Computed values

According to vdW-DF-cx, HfZrTa2Se8 (space group C2/m, monoclinic) (remark: doubtful: it includes the strain energy of another functional's geometry) has an energy of mixing from HfTaSe4 and ZrTaSe4 in the P-3m1 structure of -0.011 meV/atom.